DFT results

DFT-r2SCAN predicts that monoclinic TlAsSe3 (100) in P21 (19.1 Å thick) has an electron affinity of 3.81 eV. r2SCAN+rVV10 gives Co5NiAl6 in P2/m an electronic density of states near the Fermi level (within about 0.4 eV) of 0.511 states/eV per atom. SCAN+rVV10 gives a neutral vacancy on the arsenic sublattice (V_As) (site 2 of 3) in trigonal ordered In0.25Al0.75P0.25As0.75 in P3m1 (32-atom simulation cell) (remark: doubtful: the moment doesn't fit the electron count, so bands are partly filled on this k-mesh) a total magnetic moment per cell of 0.796 μ_B and a largest local magnetic moment (spin contribution) of 0.056 μ_B. r2SCAN+D3(BJ)-ATM predicts that monoclinic K2TlInO4 in P2/m has a theoretical widest gap in the density of states around EF of 1.759 eV and a theoretical E_LUMO − E_HOMO of 1.759 eV. DFT-r2SCAN gives tantalum at the niobium position (Ta_Nb) (next to 8 Mo and 6 Nb) in trigonal Nb4Mo5 in P-3m1 (substituted fraction x = 1/16) an electronic density of states near the Fermi level (within about 0.4 eV) of 0.546 states/eV per atom. DFT-r2SCAN gives tetragonal ScNbPd6 in P4/mmm a lattice parameter along the a axis of 3.950 Å, a c lattice constant of 7.948 Å, a ρ_calc of 10.40 g/cm3, an average nearest-neighbor distance of 2.770 Å and an average bond length from Nb to its 12 closest atoms of 2.773 Å. DFT-r2SCAN gives neutral interstitial zinc (Zn_i) in cubic ScNiZn3 in Pm-3m (30-atom simulation cell, with respect to the elemental phases) a ΔEf of 0.96 eV. DFT-HSE06 gives tetragonal CaRh2Ge2 (100) in I4/mmm (6.2 Å thick) an electronic density of states near the Fermi level (within about 0.2 eV) of 0.468 states/eV per atom. DFT-HSE06 predicts that a neutral vacancy on the zinc sublattice (V_Zn) in cubic BaCaZnIn in F-43m (32-atom simulation cell) has an electronic density of states near the Fermi level (within about 0.4 eV) of 0.638 states/eV per atom. DFT-PBEsol gives tetragonal NiCo2Te4 in I41/amd an electronic density of states near the Fermi level (within about 0.4 eV) of 0.414 states/eV per atom. DFT-r2SCAN gives thallium at the cadmium position (Tl_Cd) in rhombohedral UCdO4 (substituted fraction x = 1/4) a total magnetic moment per cell of 1 μ_B and a largest local magnetic moment (spin contribution) of 0.365 μ_B. MS-B86bl predicts that the (100) surface of Ruddlesden-Popper Sr2TiO4 in I4/mmm (5.8 Å film) has a theoretical minimum direct band gap of 2.278 eV. GW (G₀W₀@r2SCAN) predicts that niobium at the tungsten position (Nb_W) in monoclinic HfWO5 in Cc (substituted fraction x = 1/4) has a theoretical widest gap in the density of states around EF of 2.481 eV and a theoretical E_LUMO − E_HOMO of 1.531 eV. r2SCAN+D3(BJ) predicts that gallium at the palladium position (Ga_Pd) in monoclinic PdNb2S4Se2 in C2/m (substituted fraction x = 1/5) has an electronic density of states near the Fermi level (within about 0.4 eV) of 0.152 states/eV per atom. HSE03 gives neutral yttrium on the magnesium site (Y_Mg) (next to 10 Mg, 1 Mn and 1 Y) in hexagonal Mg14YMn in P-6m2 (32-atom simulation cell) an electronic density of states near the Fermi level (within about 0.4 eV) of 0.455 states/eV per atom, a spin polarization ratio near the Fermi energy of -4.32 %, a total magnetic moment per cell of 9.038 μ_B and a largest local magnetic moment (spin contribution) of 4.596 μ_B. PET-MAD-S 1.6 (machine-learned potential) gives the (11-20) surface of LiSrZnF6 in P312 (5.1 Å film) a surface energy γ of 0.49 J m-2. HSE12s gives rhombohedral ordered In0.25Al0.75P0.5Sb0.5 in R3m a theoretical widest gap in the density of states around EF of 1.153 eV and a theoretical E_LUMO − E_HOMO of 1.153 eV. DFT-HSE06 gives a neutral vacancy on the lead sublattice (V_Pb) (next to 3 S and 3 Se) in triclinic Pb7SnS6Se2 in P-1 (32-atom simulation cell) an average outward movement of the atoms coordinating the defect site of 0.117 Å and a largest displacement of a host atom of 0.372 Å. DFT-HSE06 predicts that orthorhombic CaY2Se4 (110) in Imma (8.7 Å thick) has a theoretical minimum direct band gap of 2.526 eV. DFT-r2SCAN gives the (10-10) surface of Sc3Cu4Si2 in P-62m (11.0 Å film) a theoretical energy gap of 0.00 eV. DFT-HSE06 predicts that a neutral Zn vacancy (site 2 of 2) in MgTiRh4Zn2 in P4/mmm (32-atom cell, from the pure elements) (remark: doubtful: it includes the strain energy of another functional's geometry) has a ΔEf of 3.36 eV. DFT-PBEsol gives trigonal Ir2InO6 in P-31m an electronic density of states near the Fermi level (within about 0.4 eV) of 0.731 states/eV per atom, a spin polarization ratio near the Fermi energy of -1.84 % and a largest local magnetic moment (spin contribution) of 0.222 μ_B. DFT-PBEsol gives a neutral vacancy on the indium sublattice (V_In) (site 2 of 3) in orthorhombic ordered In0.75Al0.25N in Pmn21 (32-atom simulation cell, with respect to the elemental phases) a ΔEf of 6.22 eV. DFT-PBEsol gives hafnium at the zirconium position (Hf_Zr) (next to 12 Zr) in tetragonal MgZr3 in P4/mmm (substituted fraction x = 1/27) a substitution energy E_sub of -0.07 eV. DFT-HSE06 predicts that a neutral vacancy on the titanium sublattice (V_Ti) in cubic Ti2RuRh in Fm-3m (32-atom simulation cell) (remark: doubtful) has an electronic density of states near the Fermi level (within about 0.4 eV) of 0.583 states/eV per atom. DFT-PBEsol gives a neutral Nb vacancy in a sheet of PtNb2S6 (27-atom cell, from the pure elements) a ΔEf of 6.45 eV. DFT-HSE06 predicts that a (100) film of InGaN2 (about 8 Å thick ({11-20} on the underlying hexagonal axes), with Y for the outermost In) has a theoretical energy gap of 2.05 eV. PET-MAD-S 1.6 (machine-learned potential) predicts that orthorhombic ordered AgZn2Al0.5Ga0.5Se4 in Amm2 has an enthalpy of formation of -0.75 eV atom⁻¹. DFT-r2SCAN predicts that Sb substituting for Bi in PtBi2 in P-3m1 (16.7% Sb) has a lattice parameter along the a axis of 4.146 Å, a c lattice constant of 5.465 Å, a ⟨dNN⟩ (dopant site, 3-fold coordination) of 2.655 Å and a ΔV/V (per-atom volumes) of -1.296 %. PET-OMAD-S (machine-learned potential) gives trigonal ordered K0.5Na0.5GeAs in P3m1 a frequency of the lowest Γ-point optical mode (negative values denote imaginary frequencies) of 42.61 cm-1. DFT-HSE06 gives NiAs-type barium oxide in P63/mmc a volume per atom of 20.4 Å3/atom. DFT-r2SCAN predicts that a neutral Si-on-Ge antisite in VW2GeSi5 in I4mm (36-atom cell) has an average outward movement of the atoms coordinating the defect site of -0.025 Å and a largest displacement of a host atom of 0.032 Å.